DFT results

With HSE, we obtain for Sr4SiI3Br [C2/m] a theoretical smallest direct band-gap energy E_g,dir of 0.82 eV.
With HSE, we obtain for NaCrH4 [P21/c] a theoretical smallest direct band-gap energy E_g,dir of 2.56 eV.